Calculated properties

When a neutral Y vacancy (VY) (next to 2 Pd and 2 Se) in Pd2Y7Se2 (space group Imm2, orthorhombic) (vs. pure elements, 33 atoms/cell) is calculated with rev-vdW-DF2 (remark: doubtful: it includes the strain energy of another functional's geometry), the defect formation energy is 2.6 eV.